Simulation summary

When triclinic ordered Mg0.75Zn0.25Ge0.5Si0.5N2 (#1) is calculated with PBE, the electron effective mass is 0.27 m₀. When Li6NCl3 (I4/m) (on the lattice of Li6NBr3) is calculated with PBEsol+D3(BJ), the electron effective mass is 0.40 m₀. We ran PBEsol on tetragonal ordered CsSnCl1.5Br1.5 (#99) (biaxially strained by +1.6% in the (110) plane) and found that its electron effective mass is 0.38 m₀. We ran PBE on beta-quartz O2Si (biaxially strained by +2% in the (11-20) plane) and found that its electron effective mass is 0.51 m₀. When O2Si (amorphous) is measured, the electron mass is 0.5 m_e (film, tunnelling effective mass, thermally grown thin oxide, Fowler-Nordheim tunnelling). We ran TASK on cubic GaN and found that its electron effective mass is 0.19 m₀. In the lab, it shows an electron mass of 0.15 m_e (zincblende). When rhombohedral ordered Sn0.125Si0.875C (#160) is calculated with GFN1-xTB (tight binding), the electron effective mass is 0.51 m₀. When orthorhombic ordered Mg0.25Cd0.25Zn0.5O (#38) (+1.6% strain applied along the [010] axis) is calculated with r2SCAN, the electron effective mass is 0.23 m₀. We ran PBEsol on rhombohedral ordered CdS0.8Se0.2 (#160) ((10-10) in-plane biaxial strain of +1.6%, no out-of-plane cell relaxation) (remark: doubtful: the differences between the cells may be largely numerical noise or rounding) and found that its electron effective mass is 0.09 m₀. When monoclinic BInN4Sc2 (#8) is calculated with PBE, the electron effective mass is 0.30 m₀. We ran PBE on hexagonal InGaO3 (P63/mmc) and found that its electron effective mass is 0.21 m₀. When monoclinic AlGa3In2P6 (#8) (biaxially strained by -0.8% in the (100) plane) is calculated with PBEsol, the electron effective mass is 0.19 m₀. When tetragonal Ba3O9SnTi2 (#123) (at 8 GPa) is calculated with PBE, the electron effective mass is 0.64 m₀. When tetragonal Hf2O8SnTi (#111) is calculated with PBE (remark: doubtful), the electron effective mass is 1.53 m₀. We ran r2SCAN+D3(BJ) on a sheet of Bi2Te2Se (+2.4% biaxial strain in its plane) and found that its electron effective mass is 0.10 m₀. We ran r2SCAN on GeHf2O6 (C222) and found that its electron effective mass is 0.63 m₀. When a nanosheet of CdMoO6Se is calculated with r2SCAN, the electron effective mass is 2.15 m₀. We ran PBEsol on orthorhombic BrMg4PTe2 (#25) and found that its electron effective mass is 0.19 m₀. When cubic K2O6SbTa (#225) is calculated with r2SCAN, the electron effective mass is 0.36 m₀. We ran r2SCAN+D3(BJ)-ATM on A-type La2O3 (+1% strain applied along the [1-100] axis) (remark: doubtful) and found that its electron effective mass is 1.36 m₀. When tetragonal ordered InP0.8As0.2 (#119) is calculated with PBE (remark: doubtful: the gap is so narrow that the bands may be inverted), the electron effective mass is 0.02 m₀. When orthorhombic CO6Ti2 (#21) is calculated with r2SCAN (remark: doubtful), the electron effective mass is 1.60 m₀. We ran TPSS on monoclinic O5PbS2 (#14) ((001) in-plane biaxial strain of +3%, no out-of-plane cell relaxation) (remark: doubtful) and found that its electron effective mass is 1.56 m₀. We ran optB88-vdW on monoclinic O5TiW (#6) (biaxially strained by -1% in the (001) plane) and found that its electron effective mass is 0.68 m₀. We ran PBE+D3(BJ) on wurtzite CdS and found that its electron effective mass is 0.12 m₀. Experiment gives it an electron mass of 0.21 m_e (average weighted mass). When tetragonal F2In2O5Pb3 (#139) is calculated with r2SCAN, the electron effective mass is 0.50 m₀. We ran PBE+D3(BJ) on HfTiS4 (P-3m1) (+1.2% uniaxial strain along [0001]) (remark: doubtful: the gap is so narrow that the bands may be inverted) and found that its electron effective mass is 0.65 m₀. When cristobalite-type GeO2 (#92) is calculated with PBE, the electron effective mass is 0.47 m₀. We ran PBEsol on alpha-Si3N4 (P31c) (+5.4% shear strain between [0001] and [1-100]) and found that its electron effective mass is 0.66 m₀. Experiment gives Si3N4 (amorphous) an electron mass of 0.5 m_e (film, approximate value). When trigonal AuBiO2 (#156) is calculated with PBEsol (remark: doubtful), the electron effective mass is 0.64 m₀. When rhombohedral ClKO3 (#160) (using the KO3Br cell parameters) is calculated with PBE, the electron effective mass is 1.35 m₀. We ran PBEsol on monoclinic ordered AlP0.25As0.5Sb0.25 (#6) (remark: doubtful) and found that its electron effective mass is 0.19 m₀. When ScNbO4 (P-4m2) is calculated with revPBE (remark: doubtful), the electron effective mass is 0.63 m₀.